{"formula": "D019 WIr3", "sg": "P63/mmc", "case": "(10-10) surface, 14.3 Å film", "xc": "GGA-PBEsol", "remark": "doubtful", "N(E) within ~0.2 eV of EF [states/eV per atom]": 0.719}
{"formula": "FeRuCoNi", "sg": "#69", "xc": "GGA-PBEsol", "N(E) within ~0.4 eV of EF [states/eV per atom]": 1.270, "spin polarization P close to the Fermi level [%]": 0.31, "largest atomic spin magnetic moment [Bohr magnetons]": 2.381, "energy relative to the composition-weighted average of Ru2CoNi and Fe2CoNi in their Pmmm forms [meV/atom]": -2.379}